DFT results

| Formula | Symmetry | Theory | Result | measured |
|---|---|---|---|---|
| rock-salt MnO | - | r2SCAN+U | maximum local spin magnetic moment μ_spin within a sphere 4.25 μB | ordered moment 5 μB (for Mn, neutron diffraction) |
| Ca4MgPd3 | I4/mcm | r²SCAN | real permittivity ε′ at 633 nm -8.0; dielectric loss factor ε″ at 633 nm wavelength 9.3 | - |
| LaCu₄Au₈ | #139 | r²SCAN | real permittivity ε′ at 633 nm -11; dielectric loss factor ε″ at 633 nm wavelength 13 | - |
| Zr₁₀GeSb₆ | #162 | r²SCAN | number of 5s electrons per antimony atom in filled states 1.5; occupied Sb 5s band centre relative to EF -10.50 eV; number of 5p electrons per antimony atom in filled states 3.5; occupied Sb 5p band centre relative to EF -3.91 eV | - |
| AgCoRuF₆ | #163 | HSE | calculated band gap 2.71 eV | - |
| C₁₁H₁₄ClN₃O | #4 | r2SCAN+rVV10 shifted to the HSE06 gap | direct absorption onset at α = 1 μm⁻¹ 4.14 eV; calculated optical absorption onset relative to Eg 0.00 eV; direct absorption onset at α = 10 μm⁻¹ 4.18 eV; α_dir(589 nm) 0.00 per μm; theoretical maximum power conversion efficiency of a 0.5 μm thick solar cell from direct absorption 0.0 % | - |
| Mg₂HfPt | #216 | r²SCAN | K/G 1.93; speed of sound (longitudinal) 4.45 km s⁻¹; transverse wave speed cT 2.46 km s⁻¹; Debye sound velocity vD 2.74 km s⁻¹; TD 313 K; minimum phonon thermal conductivity 0.77 W/m·K | - |
| Zn2Al5 | C2/c | r²SCAN | worst-axis ρ0λ 7.87 ×10⁻¹⁶ Ω m² | - |